| compound | symmetry | theory | result |
|---|---|---|---|
| lithium hexachloroniobate (LiNbCl<sub>6</sub>) | R-3 | r2SCAN+rVV10 | volume 22.9 Å³/atom |
| NiYSi<sub>2</sub> | Cmcm | DFT (PBEsol) | E<sub>form</sub> -0.93 eV per atom |
| monoclinic lanthanum tantalate | - | an optimally tuned hybrid (PBE-based, with a spin-orbit correction) | theoretical difference between the minimum direct gap and the fundamental gap with the optimally tuned hybrid functional 0.10 eV |
| Zn<sub>5</sub>Ag | Cmmm | PBEsol, quasi-harmonic to first order | average linear thermal expansion coefficient at 300 K (PBEsol) 26.7 ppm/°C; GGA-PBEsol mean Grüneisen coefficient at 300 K 2.62; thermal pressure coefficient αK_T at 300 K (PBEsol) 7.34 MPa/K |